Computed values

tetragonal Au2 Pd4 Sr1 [I4/mmm] by r2SCAN meta-GGA → E_f -0.37 eV per atom
tetragonal Au2 Mg1 Y3 [P4/mmm] by r2SCAN meta-GGA → E_f -0.65 eV per atom
cubic Ca1 Lu2 [Fd-3m] by r2SCAN meta-GGA → E_f 0.24 eV per atom
orthorhombic O8 Pu1 U1 Y2 [Pmmm] by r²SCAN+U → E_f -3.70 eV per atom